Computed values

surface step HF_ads → F_ads + H_ads on D0_23-ZrAl₃(110) (Al-terminated) / rev-vdW-DF2 (remark: not checked against measurements) / ΔEr (each adsorbed species calculated separately): -1.88 eV
loss of one H atom from adsorbed CH₃CH₂C to the Rh(100) surface, leaving CH₃CHC* and H* / optB88-vdW//rev-vdW-DF2 (remark: not checked against measurements) / ΔEr (each adsorbed species calculated separately): 0.09 eV
loss of one H atom from adsorbed CH₂CO to the Cu(111) surface, leaving CHCO* and H* / r²SCAN+rVV10//rev-vdW-DF2 (remark: not checked against measurements) / ΔEr (each adsorbed species calculated separately): -0.32 eV
SiOC(CH₃)(CHC(CH₃)(O))_ad → acac_ad + Si_ad on iridium (100), acac: acetylacetonate / RPBE//rev-vdW-DF2 (remark: not checked against measurements) / ΔEr (each adsorbed species calculated separately): -0.05 eV
elementary step CH₂CHCHC* + * → CHCHCHC* + H* on Ni₂Al₃(10-11) with Al termination / RPBE//rev-vdW-DF2 (remark: not checked against measurements) / ΔEr (each adsorbed species calculated separately): 0.12 eV
otherwise clean GaP(110), reaction C2H5* → H* + C2H4(g) (β-hydride elimination; the group's β H atom goes to a surface P atom that is bonded to its site) at two bonded surface atoms (Ga-C2H5 and bare P), 1.25 nm² cell / rev-vdW-DF2//r²SCAN+rVV10 (remark: not checked against measurements) / ΔE_rxn (separated products): 1.05 eV / reaction energy, final state = products on the surface before desorption: 0.71 eV / desorption energy of the gas-phase product: 0.34 eV
reaction AlH(CH₃)₂I* → AlH(CH₃)I* + CH₃* on Al/Cu-terminated η2-CuAl(001) (axes b < c < a) / RPBE//rev-vdW-DF2 (remark: this method puts whole depositions too far uphill) / ΔEr (each adsorbed species calculated separately): -0.37 eV
the reaction Mo(OH)Cl4* → MoCl4* + OH* on Mo/Si-terminated tetragonal MoSi2(110) / r²SCAN+rVV10//rev-vdW-DF2 (remark: this method puts whole depositions too far uphill) / ΔEr (each adsorbed species calculated separately): -0.44 eV
surface reaction SiH(CH₃)₃_ads → SiH(CH₃)₂_ads + CH₃_ads over Pt(111) / optB88-vdW//rev-vdW-DF2 (remark: not checked against measurements) / ΔEr (each adsorbed species calculated separately): -0.97 eV
the reaction Ni(iPr-dad)2* → Ni(iPr-dad)* + iPr-dad* on Ni(111), iPr-dad: 1,4-diisopropyl-1,4-diazabutadiene / r²SCAN+rVV10//rev-vdW-DF2 (remark: this method puts whole depositions too far uphill) / ΔEr (each adsorbed species calculated separately): -0.80 eV
the reaction dmap* → CH3N(CH3)CH2C(CH3)O* + H* on Al-terminated NiAl(100), dmap: 1-dimethylamino-2-propoxide / optB88-vdW//rev-vdW-DF2 (remark: not checked against measurements) / ΔEr (each adsorbed species calculated separately): -0.35 eV
the reaction SiH3CH2CHCH2* → SiH2CH2CHCH2* + H* on Co/Si-terminated CoSi2(110) / optB88-vdW//rev-vdW-DF2 (remark: not checked against measurements) / ΔEr (each adsorbed species calculated separately): -0.75 eV
hydroxylated hexagonal La₂O₃(0001) at a coverage of 10.0 OH per nm², reaction O-H* + O-Ta(NtBu)(NEt2)2* → (O)2Ta(NtBu)(NEt2)* + HNEt2 (later ligand exchange; following O-H* + Ta(NtBu)(NEt2)3 → O-Ta(NtBu)(NEt2)2* + HNEt2; the grafted Ta is bonded to one O and one OH of the surface), 1.20 nm² slab cell / HSE06-D3(BJ)//r²SCAN+rVV10 (remark: not checked against measurements; may be largely strain; other bonds change too) / ΔE_rxn (separated products): 1.24 eV / reaction energy, final state = products on the surface before desorption: 0.22 eV / desorption energy of the gas-phase product: 1.03 eV
otherwise adsorbate-free GaAs(110) surface, reaction SiH3* → SiH2* + H* (decomposition of an adsorbed fragment; the group's H moves to a surface Ga atom that is two bonds from its site, and its Si atom bonds to a surface As atom that is three or more bonds from its site) at two bonded surface atoms (Ga-SiH3 and As-H), 1.35 nm² slab cell / r²SCAN+rVV10 (remark: not checked against measurements) / net energy change on reaction, ΔE: 0.19 eV / energy of reaction to the product, lowest-energy site found: 0.06 eV
hydrogenated amorphous silicon carbide (SiC:H) with 42% H (modelled as Si40C44H60), reaction Si-Si + CH3OH → Si-OCH3 + H-Si of one molecule with one Si-Si bond, at one 2.39 Å bond picked for a low transition state, with the attacked Si bonded to 2 C and 2 Si, and the leaving Si to 1 H, 2 C and 1 Si at angles of 98°, 116° and 116° to the bond / r²SCAN+rVV10 (remark: this method missed its lab check on reaction energies; the glass is a bond-switching model) / energy change on reaction, starting from the free gas and the gas-free glass (negative when favoured): -0.38 eV
the reaction CH3CH2I* → C2H5* + I* on Mo(110) precovered with 8.9 Cl per nm², 1.12 nm² cell / rev-vdW-DF2 (remark: not checked against measurements; the layer rearranges into a higher form than its reference, and a lower one may exist) / ΔEr (each adsorbed species calculated separately): 0.44 eV
amorphous SiO₂ (4.1 OH/nm²), etch step (*O)2Si(OH)2 + H2O(g) + H2O(g) → (*O)Si(OH)3 + *OH + H2O(g) (H2O breaking the Si-O back bond, with a second H2O as the proton's relay), 1.45 nm² cell, Si site starting with 1.60, 1.63, 1.64 and 1.64 Å bonds to O / ωB97M-V//r²SCAN+rVV10 with a CCSD(T) cluster correction (remark: not checked against measurements; one patch of a glass that a learned potential made; one site of one small amorphous model; the surface is metastable, as it has a lower form) / reaction energy from the separated reactants to the separated products: -0.14 eV / energy change from the separated reactants to the products as adsorbed, desorption not included: -0.80 eV
the reaction C2H2* → 2 CH* on Si-terminated ZrSi2(021) (axes c < a < b) / rev-vdW-DF2 (remark: not checked against measurements) / ΔEr (each adsorbed species calculated separately): -0.59 eV
elementary step CH₃CH* → CH₃* + CH* on RuAl(110) with mixed Al/Ru termination / r²SCAN+rVV10//rev-vdW-DF2 (remark: not checked against measurements; the slab's lower magnetic state isn't used) / ΔEr (each adsorbed species calculated separately): -0.37 eV
reaction Ni(cyclo[CCHCHCHCH])(NO)* → Ni(NO)* + cyclo[CCHCHCHCH]* on Ni/Si-terminated NiSi(010) (axes b < a < c) / optB88-vdW//rev-vdW-DF2 (remark: this method puts whole depositions too far uphill; an adsorbate's ring lies on the surface, and has nearly left its metal) / ΔEr (each adsorbed species calculated separately): -0.03 eV
reaction Si2H6* → 2 SiH3* on Si-terminated PtSi(011) (axes b < a < c) precovered with 4.4 PF3 per nm², simulation cell of 1.58 nm² in the surface plane / optB88-vdW//rev-vdW-DF2 (remark: not checked against measurements; the layer rearranges into a lower form than its reference; an adsorbed state may be short-lived; the search may have missed a lower arrangement of the layer) / ΔEr (each adsorbed species calculated separately): -1.47 eV
CH₂C* dissociation into CH₂* and C* on the Al/Co-terminated CoAl(110) surface / r²SCAN+rVV10//rev-vdW-DF2 (remark: not checked against measurements; the slab's lower magnetic state isn't used) / ΔEr (each adsorbed species calculated separately): 0.40 eV
reaction Si₃H₈* → SiH₃SiH₂* + SiH₃* on Co/Si-terminated CoSi(100) precovered with 8.5 Cl per nm², simulation cell of 1.17 nm² in the surface plane / optB88-vdW//rev-vdW-DF2 (remark: not checked against measurements; the surface itself rearranges; it may split as it lands; the layer rearranges into a higher form than its reference, and a lower one may exist) / ΔEr (each adsorbed species calculated separately): 1.60 eV
reaction Ni(cyclo[C(CHCH3)CHCHCHCH])* → Ni* + cyclo[C(CHCH3)CHCHCHCH]* on Ni-terminated δ-Ni2Si(100) (axes b < a < c) precovered with 15.3 Si per nm², simulation cell of 1.05 nm² in the surface plane / rev-vdW-DF2 (remark: this method puts whole depositions too far uphill) / ΔEr (each adsorbed species calculated separately): 0.06 eV
reaction Hf(NH2)Cp2Cl* → Hf(NH2)Cp2* + Cl* on Hf/N-terminated HfN(100) / RPBE//rev-vdW-DF2 (remark: this method puts whole depositions too far uphill) / ΔEr (each adsorbed species calculated separately): -0.15 eV
the reaction Ru(CH3NC(CH3)NCH2)(Me-amd)* → Ru(Me-amd)* + CH3NC(CH3)NCH2* on Ru(10-15), Me-amd: N,N'-dimethylacetamidinate / rev-vdW-DF2 (remark: this method puts whole depositions too far uphill) / ΔEr (each adsorbed species calculated separately): -0.38 eV
amorphous SiBCN network in which 8% of the atoms are hydrogen (simulation cell Si₂₈B₂₄N₅₄C₈H₁₀), reaction Si-N + HBr → Si-Br + H-N of one molecule with one Si-N bond, at one 1.77 Å bond picked for a low transition state and for a low product, with the attacked Si bonded to 3 N and 1 C, and the leaving N to 1 H, 1 B and 1 Si at angles of 108° and 146° to the bond / PBE0-D3(BJ) on r²SCAN+rVV10 geometries (remark: the same calculation in r2SCAN+rVV10 missed its lab check on reaction energies; the glass is a bond-switching model; other bonds change too; this glass's gap and easiest reactions may be those of defects; the molecule splits at another bond first) / energy change on reaction, starting from the free gas and the gas-free glass (negative when favoured): -1.54 eV
SiH₃CH₃* dissociation to CH₃* and SiH₃* on Si-precovered, Si-terminated TaSi₂(10-12) (11.8 added atoms/nm²), simulation cell of 1.53 nm² in the surface plane / r²SCAN+rVV10//rev-vdW-DF2 (remark: not checked against measurements) / ΔEr (each adsorbed species calculated separately): -1.38 eV
the reaction SiBrI* → SiI* + Br* on Si/Ti-terminated C54-TiSi2(131) (axes a < b < c) / r²SCAN+rVV10//rev-vdW-DF2 (remark: not checked against measurements; a bond is so stretched that an adsorbate may be little more than its pieces) / ΔEr (each adsorbed species calculated separately): -0.49 eV
fluorinated α-Al2O3(1-102), with 8.2 terminal F and 8.2 bridging F per nm², etch step *AlF3 + *O + HF(g) + HF(g) → *AlF3-F + *O-H + HF(g), where F is shared with Al (HF splitting its H-F bond over AlF3 and O, with a second HF as the proton's relay), lateral cell area of 1.22 nm² / r²SCAN+rVV10 (remark: not checked against measurements; the surface is metastable, as it has a lower form) / reaction energy from the separated reactants to the separated products: -1.56 eV
MoF₄* → MoF₃* + F* on Si-terminated Mo₃Si(110) with 17.7 Si/nm² preadsorbed, simulation cell of 1.35 nm² in the surface plane / rev-vdW-DF2 (remark: this method puts whole depositions too far uphill; the surface itself rearranges; an adsorbed state may be short-lived; the search may have missed a lower arrangement of the layer) / ΔEr (each adsorbed species calculated separately): -1.45 eV
the reaction Ta(CH3)(NH3)Cl2* → Ta(CH3)(NH2)Cl2* + H* on N-terminated ε-TaN(10-11) / optB88-vdW//rev-vdW-DF2 (remark: this method puts whole depositions too far uphill) / ΔEr (each adsorbed species calculated separately): -1.26 eV